{"formula": "RbSnBi", "sg": "#186", "case": "Ga_{Sn} center, 1 in 8", "xc": "r²SCAN", "substitution energy [eV]": 0.52}